1. HfO2 [Pca21], interstitial Cu, with the pure elements as reservoirs: rev-vdW-DF2 with HSE06 band edges (remark: a lower state may be missing; not checked against measurements) formation energy with Fermi level in mid gap 3.66 eV, most stable charge with Fermi level in mid gap 1 e
2. a-In–Ga–Zn–O with cation ratio In:Ga:Zn = 1:2:1, O atom (bonded to 1 In and 2 Ga; 2.43 Å from the defect) at interstitial H (charge -1; as H on metal; nearest metals Zn at 1.5 Å, Ga at 2.1 Å, In at 3.3 Å, Zn at 3.4 Å and Ga at 3.5 Å): r²SCAN (remark: not checked against measurements; a learned potential made the glass; usually not the lowest form at this charge; includes a lasting rearrangement of the glass; without the cell's charged background, about 0.2 eV higher per unit of positive charge; with the core hole its sign may differ) initial-state O 1s binding-energy shift (relative to its element's mean in the defect-free film) -0.03 eV, initial-state O 1s binding-energy shift (relative to the same atom without the defect) -0.05 eV
3. gas-phase dissociative electron attachment e⁻ + IrMeF3 → IrMeF2 + F⁻: PBE0-D3(BJ)//ωB97X-D3(BJ) (remark: not checked against measurements; a ground state's spin is unsure) thermochemical threshold energy at 0 K -0.45 eV
4. H-terminated Si(001)-(2×1) with one subsurface P atom directly below the reaction site, reaction BH3(g) + H* → BH2* + H2(g) (exchange with a surface group; the two bonds swap partners) at a surface Si atom, periodic surface cell, 2.36 nm²: RPBE//r²SCAN+rVV10 (remark: not checked against measurements; a higher saddle may lie on the way; the saddle covers only a later part of the step) activation barrier (from the adsorbed state) 0.52 eV, transition-state energy (relative to the separated reactants) 0.08 eV
5. cubic molybdenum (Mo) [Im-3m, #229], unsupported 2.23-nm-thick nanosheet with (110) faces, made, thickness 10 ML, temperature 300 K, current direction [1-1-1]: RPBE on rescaled r²SCAN geometries (remark: not checked against measurements) ballistic conductance per width 36.5 G₀/nm, ballistic conductance per cross-sectional area 1.26 ×10¹⁵ S/m², ratio to the bulk's ballistic conductance per area 1.03, ratio to the bulk's conductivity (at the same constant relaxation time) 0.880
6. bare TiN(100), reaction Mo(MeCp)(CO)2(NO) → O* + C8H7MoNO2* (Mo(MeCp)(CO)2(NO) = dicarbonyl(methylcyclopentadienyl)(nitrosyl)molybdenum) at a full inhibitor layer of acetic acid (bound by AcOH → C2H3O2* + ½ H2; 5.6 per nm²), 1.78 nm² cell: r²SCAN+rVV10 (remark: not checked against measurements; the top may be a constrained point on the way into the layer) transition-state energy (relative to the separated reactants) 3.09 eV, shift of the transition-state energy by the inhibitor (inhibited less uninhibited surface, each at its best site) 5.60 eV
7. dissociative electron attachment to gas-phase BH2I yielding BHI⁻ + H: B2GP-PLYP-D3(BJ)//ωB97X-D3(BJ) (remark: not checked against measurements) thermochemical threshold energy at 0 K 3.32 eV
8. Si(100)-(2×1), with one Cl on each dimer atom, BCl3 adsorbed, 1.18 nm² cell, gas at 10 Pa: transition-state theory on rev-vdW-DF2//r²SCAN+rVV10 (remark: not checked against measurements) log10 of the equilibrium fractional coverage by the intact molecule, ignoring reactions (250 °C) -9.8
9. amorphous Si2N2O with 1.7 NH2, 3.4 OH and 3.4 NH per nm², reaction MoF6 → MoF5* + F* (opening one of the surface's Si-N bonds), 1.18 nm² cell: HSE06-D3(BJ)//r²SCAN+rVV10 (remark: r2SCAN+rVV10 missed its lab check on barriers; a higher saddle may lie on the way; its edge-sharing tetrahedra may be unusually reactive; one patch of a glass that a learned potential made; the slab has a lower form) transition-state energy (relative to the separated reactants) 0.47 eV
10. gas-phase reaction SnH3Cl → SnH3 + Cl: a collision-limit estimate on ωB97M(2)//PBE0-D3(BJ) (remark: not checked against measurements) log10 of an upper bound on the high-pressure rate constant in s⁻¹ (200 °C) -26.2, log10 of an upper bound on the high-pressure rate constant in s⁻¹ (300 °C) -18.8, log10 of an upper bound on the high-pressure rate constant in s⁻¹ (400 °C) -13.5
11. InGaZnO4 in a low-density amorphous state at 5.53 g/cm³, 13 O atoms (those within 4 Å of the defect) at an O vacancy (charge 0; the missing O was bonded to 2 In and 1 Ga; nearest metals Ga at 1.8 Å, In at 1.8 Å, In at 2.7 Å, Ga at 2.9 Å and Zn at 3.3 Å): r²SCAN (remark: not checked against measurements; a learned potential made the glass) mean initial-state O 1s binding-energy shift (relative to the same atoms without the defect) 0.01 eV
12. clean NiAl(110) surface after uptake of 17.3 F atoms/nm², 0.92 nm^2 surface supercell: r²SCAN+rVV10 (remark: a rebuilt layer, which a real surface needn't reach; from a provisional projection) mean F-Al ICOHP (added F bonded to 2 Al) -4.79 eV, mean F-Al bond order ICOBI (added F bonded to 2 Al) 0.36
13. Au_5 cluster on the clean Ta-terminated θ-TaN(0001) surface, most stable flat-lying geometry: GGA-PBEsol shortest Au-Au distance within the cluster 2.92 Å, shortest distance to a surface Ta atom 2.68 Å, net Bader charge on the cluster -3.00 e, net Hirshfeld spin moment on the cluster 0.0 μB, adhesion energy against the free cluster frozen in this shape (positive if bound) 14.85 eV
14. T-phase (P4mm) BaTiO3 (001) layer between two grounded Ir (001) contacts, 17 cation planes thick, ending in TiO2, fcc Ir strained to fit the film, abrupt single-domain model, planes counted from the interface that the polarization points away from: r²SCAN+rVV10 (remark: not checked against measurements) density of states at the Fermi level in cation plane 7 0.0033 per eV per cation, density of states at the Fermi level in cation plane 8 0.00012 per eV per cation, density of states at the Fermi level in cation plane 9 0.015 per eV per cation, density of states at the Fermi level in cation plane 10 0.00049 per eV per cation, density of states at the Fermi level in cation plane 11 0.062 per eV per cation, density of states at the Fermi level in cation plane 12 0.0015 per eV per cation
15. gas-phase dissociative ionization e⁻ + GaF3(NHMe2) → GaF3 + HNMe2⁺ + 2 e⁻: ωB97M-V//ωB97X-D3(BJ) (remark: not checked against measurements) thermochemical threshold energy at 0 K 10.02 eV
16. TiP-type ZrAs [P63/mmc], r2SCAN structure: GGA-PBEsol ballistic conductance per area (across the (0001) plane) 0.215 ×10¹⁵ S/m², ballistic conductance per area (across the (10-10) plane) 0.284 ×10¹⁵ S/m², ballistic conductance per area (across the (11-20) plane) 0.289 ×10¹⁵ S/m², ballistic conductance per area (across the (10-11) plane) 0.281 ×10¹⁵ S/m²
17. gaseous Ta(OEt), name: ethoxotantalum: binary-encounter-Bethe (BEB) theory on Hartree-Fock orbitals with an ωB97M-V threshold (remark: not checked against measurements; Hartree-Fock's electronic state may differ from DFT's) total electron-impact ionization cross section at 50 eV 12.2 Å², total electron-impact ionization cross section at 70 eV 12.5 Å², total electron-impact ionization cross section at 100 eV 12.0 Å², total electron-impact ionization cross section at 200 eV 9.43 Å², total electron-impact ionization cross section at 500 eV 5.52 Å², total electron-impact ionization cross section at 1000 eV 3.35 Å²
18. a-In–Ga–Zn–O with cation ratio In:Ga:Zn = 1:1:4, In atom (bonded to 6 O at 2.12 to 2.33 Å), quenched sample no. 2, free of defects: r²SCAN with semicore states (remark: such values missed their lab check, which had only other elements; a learned potential made the glass) quadrupole coupling C_Q of ¹¹⁵In -161 MHz
19. tetragonal indium bismuthide (InBi) [P4/nmm, #129]: RPBE + Boltzmann transport with electron-phonon scattering (remark: the same calculation in r2SCAN missed its lab check; without dispersion, so weakly bound layers or chains may lie too far apart) phonon-limited resistivity at 295 K (along a) 34.4 μΩ cm, phonon-limited resistivity at 295 K (along c) 62.5 μΩ cm, phonon-limited resistivity at 295 K (from the conductivity's mean over directions) 40.4 μΩ cm, electron mean free path at 295 K, as ρλ over the phonon-limited resistivity 7.21 nm
20. gas-phase reaction Ir(iPr-amd)(CO)2 + H2 → IrH(CO)2 + HiPr-amd, iPr-amd: N,N'-diisopropylacetamidinato: ωB97M(2)//PBE0-D3(BJ) (remark: not checked against measurements; the saddle lies below the separated products; oxidative addition wasn't searched) activation enthalpy at 298 K (one step, from separated reactants) 97.3 kJ/mol
21. orthorhombic titanium monosilicide (TiSi) [Pnma, #62], at stoichiometry: PBEsol + transition-state theory with r²SCAN vibrations (remark: the same calculation in r2SCAN missed its lab check on diffusion in compounds; leaves out a mechanism that could be faster; a lower path may exist) Arrhenius activation energy at 300 °C of the net-transport (not tracer) diffusivity of Si (along c) 5.20 eV, log10 of the net-transport (not tracer) diffusivity of Si in cm²/s at 100 °C (along c) -69.9, log10 of the net-transport (not tracer) diffusivity of Si in cm²/s at 300 °C (along c) -45.4, log10 of the net-transport (not tracer) diffusivity of Si in cm²/s at 400 °C (along c) -38.6
22. N on O's site in amorphous In-Ga-Zn oxide (In:Ga:Zn = 3:1:2), at an O site originally bonded to In at 2.03 Å, In at 2.05 Å, In at 2.08 Å: HSE06 (relaxed in HSE06) (remark: a learned potential made the glass; not checked against measurements, and a related check on crystals missed; the RPA puts such levels lower in energy; one site in one model) transition level below conduction band (+1/-1) 0.93 eV
23. amorphous In-Zn-O with In:Zn = 1:3, O atom (bonded to 4 Zn at 1.91 to 2.05 Å), quenched sample no. 4, free of defects: r²SCAN (remark: such values missed their lab check; a learned potential made the glass; the sign means little, as η is near 1) quadrupole coupling C_Q of ¹⁷O 2.70 MHz, field-gradient asymmetry η 0.90
24. Ru(0001) slab with an ordered (2×2) overlayer of O adatoms in threefold hcp positions (¼ monolayer), C atom (bonded to 3 H and N; one of 10 alike) of intact adsorbed Ta(NMe2)5, adsorbate coverage of 0.99 per nm²: r²SCAN+rVV10 shortest bond length C-H 1.09 Å, longest bond length C-H 1.10 Å, bond length C-N 1.46 Å, height above the adsorbate-free surface's top heavy atom 3.3 Å